DFT results

Within r2SCAN+rVV10, K3Mg2CdCl9 [P-3m1] is found to have a volume of 25 Å³ per atom.

hexagonal InMn4GeC2 [P-6m2] was studied in r²SCAN, where its volume equals 12 Å³ per atom.